| Formula | Space group | System | Method | Remark | Surface energy σ [J/m^2] | measured |
|---|---|---|---|---|---|---|
| monoclinic ScYN2 | C2/m, No. 12 | (010)-oriented surface, film thickness 8.3 Å | SevenNet-0 (machine-learned potential) | - | 2.1 | - |
| tetragonal Au2Nb3 | I4/mmm, No. 139 | (001)-oriented surface, film thickness 22.7 Å | PET-MAD-S 1.6 (machine-learned potential) | - | 1.5 | - |
| θ-Al2O3 | C2/m | (001) surface, 10.9 Å film | DFT-PBEsol | - | 1.7 | Al2O3 (phase not stated): mean surface energy 0.905 J/m² (polycrystal) |
| rhombohedral GaScO3 | R-3, No. 148 | (11-20)-oriented surface, film thickness 10.4 Å | DFT (LDA) | doubtful: it includes the strain energy of another functional's geometry | 1.7 | - |
| orthorhombic TiWSi2 | Imm2, No. 44 | (100)-oriented surface, film thickness 6.2 Å | DFT-PBEsol | - | 2.4 | - |
| rock salt scandium nitride | - | (001)-oriented surface, film thickness 4.5 Å | PW91 | doubtful: it includes the strain energy of another functional's geometry | 1.2 | - |
| trigonal Ga3NAs2 | P3m1, No. 156 | (11-20)-oriented surface, film thickness 7.4 Å | DFT-PBE | doubtful: it includes the strain energy of another functional's geometry | 0.1 | - |
| millerite (nickel(II) sulfide) | - | (11-20)-oriented surface, film thickness 9.4 Å | optB86b-vdW | doubtful: it includes the strain energy of another functional's geometry | 0.9 | - |
| SnGeTe2 | Cm | (010) surface, 8.6 Å film | PET-OMat-S (machine-learned potential) | - | 0.2 | - |
| η-Ta2N3 | - | (100)-oriented surface, film thickness 8.2 Å | DFT-PBE | doubtful: it includes the strain energy of another functional's geometry | 1.7 | - |
| rhombohedral AlP (aluminum phosphide) | R-3m, No. 166 | (0001)-oriented surface, film thickness 19.7 Å | DFT-PBEsol | - | 1.5 | - |
| sinoite (disilicon dinitride oxide) | - | (110)-oriented surface, film thickness 14.0 Å | PBE+D3(BJ) | doubtful: it includes the strain energy of another functional's geometry | 2.0 | - |